Ag2ZnGeSe3Te (Amm2)
functional: WC
remark: doubtful: it includes the strain energy of another functional's geometry
relative energy vs. Cm ordering: 27.93 meV/atom

Al2Ga2N2PAs (Pm)
functional: WC
remark: doubtful: it includes the strain energy of another functional's geometry
relative energy vs. Cm ordering: 1.349 meV/atom

Cs2CdSnTeSe3 (Cmm2, orthorhombic)
functional: DFT-LDA
remark: doubtful: it includes the strain energy of another functional's geometry
relative energy vs. Cm ordering: -0.990 meV/atom

Cu2HgGeSe3Te (Ama2)
functional: BEEF-vdW
remark: doubtful: it includes the strain energy of another functional's geometry
relative energy vs. Cm ordering: 5.462 meV/atom

Mg2Y2Rh4SnSi3 (P-1, triclinic), P-1 order with 42% unlike pairs
functional: vdW-DF2
remark: doubtful: it includes the strain energy of another functional's geometry
relative energy vs. Cm ordering: -5.749 meV/atom

Ge4SeS3 (Pm), Pm order with 50% unlike pairs
functional: PET-OMat-S (machine-learned potential)
remark: doubtful: it includes the strain energy of another functional's geometry
relative energy vs. Cm ordering: -0.678 meV/atom

InAl4AsPSb3 (P1, triclinic), P1 order with 60% unlike pairs
functional: LAK
remark: doubtful: it includes the strain energy of another functional's geometry
relative energy vs. Cm ordering: 0.680 meV/atom

K3NbO2SeS (Cmm2, orthorhombic)
functional: HSE12s
remark: doubtful: it includes the strain energy of another functional's geometry
relative energy vs. Cm ordering: 1.883 meV/atom

PbTaNbO6 (P-1, triclinic), P-1 order with 33% unlike pairs
functional: r2SCAN meta-GGA
relative energy vs. Cm ordering: -0.111 meV/atom